Calculated properties

With DFT-PBEsol, we obtain for Ni_2 on bare Ge(100)-p(2×2) with tilted (buckled) dimers (minimum-energy geometry found, adsorbate–surface reaction allowed) (remark: the same calculation in r2SCAN+rVV10 missed its lab check; an atom lies within the surface; the lowest form lies wholly beneath the top layer; it reacts with the surface, and a lower structure may well be missing) a per-atom dissociation energy of the supported cluster into isolated adatoms of -0.35 eV.